Within DFT (r2SCAN), NiY₃B₇ (space group Cmcm) is found to have a volume-specific absorption cross-section σ_abs/V of a small sphere in H₂O (400–700 nm) of 14 μm²/μm³ and a volume-specific absorption cross-section σ_abs/V of a small sphere in H₂O (700–1350 nm) of 8.6 μm²/μm³.
SnGa₈In₃ (space group R3m) was studied in DFT (r2SCAN), where its volume-specific absorption cross-section σ_abs/V of a small sphere in H₂O (400–700 nm) equals 2.5 μm²/μm³ and its volume-specific absorption cross-section σ_abs/V of a small sphere in H₂O (700–1350 nm) equals 0.64 μm²/μm³.